{"compound": "PtPd₂Au", "space_group": "C2/m, #12", "system": "(112̄0) face, 8.3-Å-thick slab", "method": "MGGAC", "work function [eV]": 4.95}
{"compound": "Mg₂Ti₄CN", "space_group": "P3̄m1, #164", "system": "(112̄0) face, 6.1-Å-thick slab", "method": "GGA-PBEsol", "work function [eV]": 3.34}
{"compound": "ZrTaC", "system": "(110) film, about 9 Å thick (on the ordered crystal's own axes)", "method": "r²SCAN", "work function [eV]": 2.92}
{"compound": "ScPtNiGa", "space_group": "P6₃mc, #186", "system": "(101̄0) face, 10.8-Å-thick slab", "method": "optPBE-vdW", "work function [eV]": 4.04}
{"compound": "Ag₅Al₃", "space_group": "C2/m, #12", "system": "(100) face, 13.9-Å-thick slab", "method": "r²SCAN+SOC", "work function [eV]": 4.26}
{"compound": "NiWP₂", "space_group": "P6₃/mmc, #194", "system": "(101̄0) face, 14.4-Å-thick slab", "method": "HSEsol", "work function [eV]": 5.12}
{"compound": "TiIrGe", "space_group": "Pnma", "system": "(001) surface, 14.7 Å film", "method": "r²SCAN+SOC", "work function [eV]": 4.25}
{"compound": "MnFe₂PdNi₂", "system": "film with its surfaces parallel to the (110) planes, with a thickness of about 7 Å, orientation given in the ordered crystal's own axes", "method": "HSEsol", "remark": "doubtful", "work function [eV]": 4.38}
{"compound": "CaZn₃Al", "space_group": "I4mm, #107", "system": "(100) face, 10.4-Å-thick slab", "method": "r²SCAN", "work function [eV]": 3.81}
{"compound": "Ba₅Sr₂", "space_group": "R3̄m, #166", "system": "(112̄0) face, 10.2-Å-thick slab", "method": "BEEF-vdW", "work function [eV]": 2.61}
{"compound": "CrNi₅Zn₄", "space_group": "P4/mmm, #123", "system": "(110) face, 7.3-Å-thick slab", "method": "HSEsol", "work function [eV]": 4.62}
{"compound": "ScNiP", "space_group": "Pnma", "system": "(010) surface, 3.7 Å film", "method": "AM05", "work function [eV]": 3.12}
{"compound": "AgBrCl", "system": "sheet", "method": "HSEsol", "remark": "doubtful: the run may have ended in a false, metastable or unconverged electronic or spin state", "work function [eV]": 6.98}
{"compound": "V₄Mo", "space_group": "R3̄m, #166", "system": "(0001) face, 17.4-Å-thick slab", "method": "HSE", "work function [eV]": 3.86}
{"compound": "Hf2Mo3Si4", "space_group": "P21/c", "system": "(010) surface, 13.4 Å film", "method": "HSE", "work function [eV]": 3.73}
{"compound": "MgHf4In5", "space_group": "P4/mmm", "system": "(101) surface, 9.2 Å film", "method": "r²SCAN", "work function [eV]": 3.79}
{"compound": "BaLa₂Se₃", "space_group": "P3̄m1, #164", "system": "(101̄0) face, 11.3-Å-thick slab", "method": "HSE12", "work function [eV]": 3.39}
{"compound": "Zr₂NbSe₆", "space_group": "C2/m, #12", "system": "2D form, 1-layer slab", "method": "HSE03", "remark": "doubtful", "work function [eV]": 5.21}
{"compound": "Ag5F6", "space_group": "C2/m", "system": "(010) surface, 14.6 Å film", "method": "HSE", "work function [eV]": 6.33}
{"compound": "Ni6Zn2N", "space_group": "Fm-3m", "system": "(111) surface, 4.2 Å film", "method": "GGA-PBEsol", "work function [eV]": 5.31}
{"compound": "RuIr", "space_group": "P-3m1", "system": "(10-10) surface, 9.4 Å film", "method": "GGA-PBEsol", "work function [eV]": 5.26}
{"compound": "Ti₃Ru", "space_group": "Cmcm, #63", "system": "(010) face, 17.7-Å-thick slab", "method": "HSE", "work function [eV]": 4.15}
{"compound": "Zr₂ZnAl", "space_group": "I4/mmm, #139", "system": "(100) face, 8.6-Å-thick slab", "method": "TASK", "work function [eV]": 3.44}
{"compound": "SrAu₂Zn₂", "space_group": "P4/nmm, #129", "system": "(100) face, 9.0-Å-thick slab", "method": "GGA-PBEsol", "work function [eV]": 3.64}
{"compound": "TiNb₂Ga₂", "system": "film with its surfaces parallel to the (100) planes, slab thickness of about 14 Å, indexed in the ordered cell, Ga atoms nearest the surface replaced with In", "method": "SCAN+rVV10", "remark": "doubtful", "work function [eV]": 4.23}
{"compound": "Ti₄Fe", "space_group": "I4/m, #87", "system": "(100) face, 10.6-Å-thick slab", "method": "HISS", "work function [eV]": 3.81}
{"compound": "V3Mo", "space_group": "Cmcm", "system": "(110) surface, 9.8 Å film", "method": "rev-vdW-DF2", "work function [eV]": 4.01}
{"compound": "FeCo₃Ga₂", "space_group": "P4/mmm, #123", "system": "(110) face, 4.0-Å-thick slab", "method": "GGA-PBEsol", "work function [eV]": 4.78}
{"compound": "Mg₂YAs₂", "space_group": "P3̄m1, #164", "system": "(101̄1) face, 13.1-Å-thick slab", "method": "HSEsol", "work function [eV]": 2.39}
{"compound": "Ag₃Sn", "space_group": "I4/mmm, #139", "system": "(100) face, 6.3-Å-thick slab", "method": "r²SCAN+D3(BJ)-ATM", "work function [eV]": 4.32}
{"compound": "HfTa3WC5", "space_group": "I4mm", "system": "(110) surface, 8.9 Å film", "method": "HSE", "work function [eV]": 3.52}
{"compound": "Fe₂Pd₈Al", "space_group": "C2/m, #12", "system": "(100) face, 19.8-Å-thick slab", "method": "r²SCAN", "work function [eV]": 4.32}